Ge + Sn system (two neutral atoms in free space), head-on approach along the lowest potential curve found, at the stated c.m. energy / scalar-relativistic Hartree-Fock (remark: not checked against measurements) / minimum interatomic separation R_min in a collision at 1 eV 2.047 Å / minimum interatomic separation R_min in a collision at 3 eV 1.923 Å / minimum interatomic separation R_min in a collision at 10 eV 1.675 Å / minimum interatomic separation R_min in a collision at 30 eV 1.405 Å / minimum interatomic separation R_min in a collision at 100 eV 1.124 Å / minimum interatomic separation R_min in a collision at 300 eV 0.894 Å
Zr + Cs system (two neutral atoms in free space), head-on approach along the lowest potential curve found, at the stated c.m. energy / scalar-relativistic PBE0 (remark: not checked against measurements) / minimum interatomic separation R_min in a collision at 1000 eV 0.709 Å / minimum interatomic separation R_min in a collision at 3000 eV 0.506 Å
an isolated pair of neutral S and Ba atoms, lowest electronic state found, head-on collision, by centre-of-mass energy / scalar-relativistic ωB97M-V (remark: not checked against measurements) / minimum interatomic separation R_min in a collision at 1000 eV 0.584 Å / minimum interatomic separation R_min in a collision at 3000 eV 0.3943 Å
Ne + Fe system (two neutral atoms in free space), head-on approach along the lowest potential curve found, at the stated c.m. energy / scalar-relativistic CCSD(T) (remark: not checked against measurements) / minimum interatomic separation R_min in a collision at 1000 eV 0.4041 Å / minimum interatomic separation R_min in a collision at 3000 eV 0.2576 Å
an isolated pair of neutral Se and Ta atoms, lowest electronic state found, head-on collision, by centre-of-mass energy / scalar-relativistic PBE0 (remark: not checked against measurements; lacks spin-orbit coupling, which matters here) / minimum interatomic separation R_min in a collision at 1 eV 1.766 Å / minimum interatomic separation R_min in a collision at 3 eV 1.715 Å / minimum interatomic separation R_min in a collision at 10 eV 1.594 Å / minimum interatomic separation R_min in a collision at 30 eV 1.409 Å / minimum interatomic separation R_min in a collision at 100 eV 1.147 Å / minimum interatomic separation R_min in a collision at 300 eV 0.905 Å
Ne + In system (two neutral atoms in free space), head-on approach along the lowest potential curve found, at the stated c.m. energy / scalar-relativistic ωB97M-V (remark: not checked against measurements) / minimum interatomic separation R_min in a collision at 1000 eV 0.4956 Å / minimum interatomic separation R_min in a collision at 3000 eV 0.3258 Å
Rb + Cs system (two neutral atoms in free space), head-on approach along the lowest potential curve found, at the stated c.m. energy / scalar-relativistic CCSD(T) (remark: not checked against measurements) / minimum interatomic separation R_min in a collision at 1000 eV 0.704 Å / minimum interatomic separation R_min in a collision at 3000 eV 0.4943 Å
Kr + Ba system (two neutral atoms in free space), head-on approach along the lowest potential curve found, at the stated c.m. energy / scalar-relativistic Hartree-Fock (remark: not checked against measurements) / minimum interatomic separation R_min in a collision at 1000 eV 0.700 Å / minimum interatomic separation R_min in a collision at 3000 eV 0.4912 Å
an isolated pair of neutral Cu and Lu atoms, lowest electronic state found, head-on collision, by centre-of-mass energy / scalar-relativistic MP2 (remark: not checked against measurements) / minimum interatomic separation R_min in a collision at 1 eV 1.830 Å / minimum interatomic separation R_min in a collision at 3 eV 1.726 Å / minimum interatomic separation R_min in a collision at 10 eV 1.527 Å
an isolated pair of neutral N and Ba atoms, lowest electronic state found, head-on collision, by centre-of-mass energy / scalar-relativistic LDA (remark: not checked against measurements) / minimum interatomic separation R_min in a collision at 1 eV 1.476 Å / minimum interatomic separation R_min in a collision at 3 eV 1.419 Å / minimum interatomic separation R_min in a collision at 10 eV 1.297 Å / minimum interatomic separation R_min in a collision at 30 eV 1.131 Å / minimum interatomic separation R_min in a collision at 100 eV 0.907 Å / minimum interatomic separation R_min in a collision at 300 eV 0.676 Å
I + Au system (two neutral atoms in free space), head-on approach along the lowest potential curve found, at the stated c.m. energy / scalar-relativistic PBE0 (remark: not checked against measurements) / minimum interatomic separation R_min in a collision at 1000 eV 0.774 Å / minimum interatomic separation R_min in a collision at 3000 eV 0.569 Å
Cd + Os system (two neutral atoms in free space), head-on approach along the lowest potential curve found, at the stated c.m. energy / scalar-relativistic ωB97M-V (remark: not checked against measurements; lacks spin-orbit coupling, which matters here) / minimum interatomic separation R_min in a collision at 1 eV 2.254 Å / minimum interatomic separation R_min in a collision at 3 eV 2.059 Å / minimum interatomic separation R_min in a collision at 10 eV 1.797 Å / minimum interatomic separation R_min in a collision at 30 eV 1.528 Å / minimum interatomic separation R_min in a collision at 100 eV 1.232 Å
He + Se system (two neutral atoms in free space), head-on approach along the lowest potential curve found, at the stated c.m. energy / scalar-relativistic ωB97M-V (remark: not checked against measurements) / minimum interatomic separation R_min in a collision at 1 eV 1.912 Å / minimum interatomic separation R_min in a collision at 3 eV 1.328 Å / minimum interatomic separation R_min in a collision at 10 eV 1.035 Å / minimum interatomic separation R_min in a collision at 30 eV 0.818 Å / minimum interatomic separation R_min in a collision at 100 eV 0.593 Å / minimum interatomic separation R_min in a collision at 300 eV 0.3945 Å
Mg + Zr system (two neutral atoms in free space), head-on approach along the lowest potential curve found, at the stated c.m. energy / scalar-relativistic PBE0 (remark: not checked against measurements) / minimum interatomic separation R_min in a collision at 1000 eV 0.4976 Å / minimum interatomic separation R_min in a collision at 3000 eV 0.3251 Å
Kr + Cs system (two neutral atoms in free space), head-on approach along the lowest potential curve found, at the stated c.m. energy / scalar-relativistic LDA (remark: not checked against measurements) / minimum interatomic separation R_min in a collision at 1000 eV 0.696 Å / minimum interatomic separation R_min in a collision at 3000 eV 0.4882 Å
an isolated pair of neutral Ga and Cs atoms, lowest electronic state found, head-on collision, by centre-of-mass energy / scalar-relativistic ωB97M-V (remark: not checked against measurements) / minimum interatomic separation R_min in a collision at 1 eV 2.389 Å / minimum interatomic separation R_min in a collision at 3 eV 2.145 Å / minimum interatomic separation R_min in a collision at 10 eV 1.808 Å / minimum interatomic separation R_min in a collision at 30 eV 1.491 Å / minimum interatomic separation R_min in a collision at 100 eV 1.160 Å / minimum interatomic separation R_min in a collision at 300 eV 0.901 Å